DFT results

* vacuum-separated ZrO₂ (010) slab containing 8 cation planes and constructed from the non-centrosymmetric orthorhombic structure (space group Pca2_1), bulk polarization along c, pristine surfaces: r2SCAN+rVV10 (remark: the same calculation in HSE06 missed its lab check; the k-mesh can miss a band edge) ionization energy from the bulk VBM averaged over both surfaces 7.60 eV
* vacuum-separated HfO₂ (111) slab containing 5 cation planes and constructed from the non-centrosymmetric orthorhombic structure (space group Pca2_1), polar c axis, -1.5% in-plane biaxial strain, unpassivated: r2SCAN+rVV10 (remark: the same calculation in HSE06 missed its lab check; the k-mesh can miss a band edge) ionisation energy from the bulk band edge (polarisation's positive face) 6.27 eV, bulk-referenced IP on the negative side of the polarization 8.72 eV
* nonpolar o-phase (Pbcn) Hf₀.₅Zr₀.₅O₂ (010) film with 6 layers of metal ions and vacuum on both sides, indexing cell: 4.9 × 5.7 × 5.2 Å, cation order: alternating Hf/Zr planes, adsorbates: none: r2SCAN+rVV10 (remark: not checked against measurements; the k-mesh can miss a band edge) ionization energy of the surface with the higher vacuum level 7.26 eV, ionization energy of the surface with the lower vacuum level 6.94 eV, electron affinity (E_vac − E_C), higher-E_vac face 3.40 eV, electron affinity (EA) on the lower-vacuum-level side 3.08 eV, calculated bandgap (counting any surface states) 3.9 eV